LDA run on VS2, isolated sheet, +3% in-plane uniaxial strain perpendicular to the shortest lattice vector, other dimensions fixed finished: density of electronic states g(E) within roughly 0.2 eV on either side of the Fermi level = 0.777 states/eV per atom, uniaxial membrane stress (negative in compression) = 2.911 N/m
PBEsol run on NbCd (Pmma), +1% biaxial strain in the (001) plane, other dimensions held finished: density of electronic states g(E) within roughly 0.2 eV on either side of the Fermi level = 0.792 states/eV per atom, mean carrier speed at the Fermi energy = 3.758 10⁵ m/s, strain energy Es = 2.881 meV atom⁻¹, direction-averaged in-plane stress σip (positive for tension) = 3.105 GPa
r2SCAN run on tetragonal ordered In0.5Ga0.5Bi (P-4m2) (remark: doubtful) finished: density of electronic states g(E) within roughly 0.2 eV on either side of the Fermi level = 0.058 states/eV per atom
PBE+D3(BJ) run on CuBiTe2 (R3m) finished: density of electronic states g(E) within roughly 0.2 eV on either side of the Fermi level = 0.299 states/eV per atom
r2SCAN run on orthorhombic InAl2 (Cmcm) finished: density of electronic states g(E) within roughly 0.2 eV on either side of the Fermi level = 0.394 states/eV per atom
LDA run on monoclinic TiMo (C2/m), +0.75% uniaxial deformation along [001] finished: density of electronic states g(E) within roughly 0.2 eV on either side of the Fermi level = 1.358 states/eV per atom, strain energy Es = 0.278 meV atom⁻¹, axial stress under uniaxial loading (tensile positive) = 1.219 GPa
PBE run on tetragonal PbSrTa2O6 (P4/mmm), +1.5% biaxial strain parallel to (110) finished: density of electronic states g(E) within roughly 0.2 eV on either side of the Fermi level = 0.364 states/eV per atom
LDA run on Cu2NbN2Br (P-6m2), +1.5% biaxial strain in the (10-10) plane finished: density of electronic states g(E) within roughly 0.2 eV on either side of the Fermi level = 0.719 states/eV per atom, strain energy Es = 5.183 meV atom⁻¹, direction-averaged in-plane stress σip (positive for tension) = 4.336 GPa